Calculated properties

AuGeAs [C2] by r²SCAN (remark: signs depend on the cell's orientation) → piezoelectric constant d34 0.9 pC/N, piezoelectric constant d36 -9.5 pC/N
AgSc(SeO4)2 [C2/m], holes by HSE06 with spin–orbit coupling (remark: The holes are so heavy that they may hop rather than move in bands, which the calculation assumes) → Seebeck coefficient at 900 K and a carrier concentration of 1e+18 cm⁻³ 795 μV K⁻¹, Seebeck coefficient at 900 K and a carrier concentration of 1e+19 cm⁻³ 597 μV K⁻¹, Seebeck coefficient at 900 K and a carrier concentration of 1e+20 cm⁻³ 398 μV K⁻¹, Seebeck coefficient at 900 K and a carrier concentration of 1e+21 cm⁻³ 195 μV K⁻¹